Calculated properties

At the DD-RSH-CAM level, a vacant O site (VO) in bridgmanite (MgO$_{3}$Si) (Wyckoff position 8d at (0.2, 0.55, 0.7)) shows a (2−/1−) defect level above the top of the valence band of 8.21 eV and a (2−/1−) defect level below the bottom of the conduction band of 1.67 eV. According to r2SCAN with HSE06 band edges, Sn vacancy in Hf3SnO8 in P2 has a (4−/3−) defect level above the top of the valence band of 2.04 eV and a (4−/3−) defect level below the bottom of the conduction band of 3.47 eV. At the DFT-HSE06 level, the F–vacancy complex (FO–VO) in baddeleyite-type HfO$_{2}$ (remark: at or just beyond a band edge in HSE06) shows a (3−/2−) defect level above the top of the valence band of 5.80 eV and a (3−/2−) defect level below the bottom of the conduction band of -0.11 eV. At the r2SCAN with HSE06 band edges level, a Cr dopant on a Mg site (CrMg) in HgMg$_{3}$S$_{4}$ in P$\bar{4}$3m (remark: further charges may be stable) shows a (1+/2+) defect level above the top of the valence band of 0.77 eV, a (1+/2+) defect level below the bottom of the conduction band of 2.21 eV, a (0/1+) defect level above the top of the valence band of 1.61 eV and a (0/1+) defect level below the bottom of the conduction band of 1.37 eV. According to r2SCAN with HSE06 band edges, Ba vacancy in Ba4B2ON4 in Cmce (site 8f at 0 0.19 0.31) has a (3+/4+) defect level above the top of the valence band of 0.37 eV and a (3+/4+) defect level below the bottom of the conduction band of 3.64 eV. At the r2SCAN with HSE06 band edges level, Zr on Y's site in Y2S3 in Pnma (site 4c at 0.01 0.25 0.19) shows a (0/1+) defect level above the top of the valence band of 1.43 eV and a (0/1+) defect level below the bottom of the conduction band of 0.02 eV. At the DFT-HSE06 level, a Ti-on-Sr antisite defect (TiSr) in O$_{8}$Sr$_{6}$Ti in Fm$\bar{3}$m (remark: further charges may be stable) shows a (1+/2+) defect level above the top of the valence band of 3.65 eV, a (1+/2+) defect level below the bottom of the conduction band of 1.10 eV, a (0/1+) defect level above the top of the valence band of 3.85 eV and a (0/1+) defect level below the bottom of the conduction band of 0.90 eV. At the DFT-HSE06 level, S vacancy in MgAl2S4 in R-3m (remark: further charges may be stable) shows a (0/2+) defect level above the top of the valence band of 1.31 eV and a (0/2+) defect level below the bottom of the conduction band of 1.67 eV. At the DFT-HSE06 level, Zr on Tm's site in Tm4O4(BO3)Cl in P21/c (site 4e at 0.07 0.62 0.41) (remark: 4f levels left out) shows a (3−/2−) defect level above the top of the valence band of 6.20 eV and a (3−/2−) defect level below the bottom of the conduction band of 0.33 eV. At the r2SCAN with HSE06 band edges level, a Mg dopant on a La site (MgLa) in Ruddlesden-Popper Al$_{2}$La$_{2}$O$_{7}$Sr (remark: further charges may be stable) shows a (1−/0) defect level above the top of the valence band of 0.77 eV and a (1−/0) defect level below the bottom of the conduction band of 3.60 eV. According to r2SCAN+rVV10 with HSE06 band edges, Y on Mo's site in 2H-MoS2 in P63/mmc (remark: further charges may be stable) has a (1−/0) defect level above the top of the valence band of 0.15 eV and a (1−/0) defect level below the bottom of the conduction band of 1.32 eV. According to r2SCAN with HSE06 band edges, O vacancy in YOF in P21/c (remark: further charges may be stable) has a (1+/2+) defect level above the top of the valence band of 3.32 eV, a (1+/2+) defect level below the bottom of the conduction band of 3.33 eV, a (0/1+) defect level above the top of the valence band of 4.41 eV, a (0/1+) defect level below the bottom of the conduction band of 2.25 eV, a (1−/0) defect level above the top of the valence band of 6.09 eV and a (1−/0) defect level below the bottom of the conduction band of 0.57 eV.